DFT results

| Formula | Space group | Case | Method | Remark | Result |
|---|---|---|---|---|---|
| Ta6VRu | No. 139 | - | optB88-vdW | - | electronic density of states near the Fermi level (within about 0.4 eV) 0.981 states/eV per atom |
| CaCuO2 | No. 123 | S atom occupying an O lattice site, 1 in 16 | DFT (PBEsol) | - | substitutional energy 3.01 eV |
| Ba2SrAg | R3m | (11-20) surface, 6.8 Å film | HISS | doubtful: it includes the strain energy of another functional's geometry | surface energy per unit area 0.36 J/m^2 |
| Ta2PtPd4 | No. 12 | (001) surface, 12.6 Å film | HSEsol+SOC | - | electronic density of states near the Fermi level (within about 0.2 eV) 0.304 states/eV per atom |
| Nb4NiPt3 | Fmm2 | - | DFT (PBEsol) | - | electronic density of states near the Fermi level (within about 0.4 eV) 0.873 states/eV per atom; excess enthalpy over a mechanical mixture of Pmma NbPt and Pmma NbNi 13.73 meV per atom |
| Y2RhNiAl | - | (100) film, about 8 Å thick (on the ordered crystal's own axes), with Zn for the outermost Al | DFT (PBEsol) | - | average nearest-neighbor distance 2.560 angstrom; distance between the outermost atomic planes 6.182 angstrom; substituent–host NN distance in the slab 2.413 angstrom |
| Mg2YPd5 | I4/mmm | Zn substituting for Mg, 1 in 8 | hybrid DFT (HSE06) | doubtful: it includes the strain energy of another functional's geometry | substitutional energy 0.17 eV |
| ordered ZnS0.25Te0.5Se0.25 | No. 6 | - | DFT (PBEsol) | - | mean interatomic distance between tellurium and its 4 nearest neighbouring atoms 2.589 angstrom; mean interatomic distance between selenium and its 4 nearest neighbouring atoms 2.453 angstrom |
| Sn6GeSi5 | P3m1 | neutral Sn vacancy (site 3 of 6), 36-atom cell | DFT (LDA) | doubtful | net spin magnetic moment per cell 0.247 Bohr magnetons; highest spin moment of any atom 0.029 Bohr magnetons |
| WNi3Zn2 | No. 123 | (110) surface, 11.3 Å film | AM05 | - | E_vac − EF 4.22 eV |
| CaRhAsF | No. 129 | neutral missing As atom, 32-atom cell, from the pure elements | SevenNet-l3i5 (machine-learned potential) | - | ΔEf 1.19 eV |
| AuInBi | P3m1 | - | DFT (r2SCAN) | - | minimum optical phonon frequency ω_min at the Γ point (imaginary modes negative) 25.34 cm^-1 |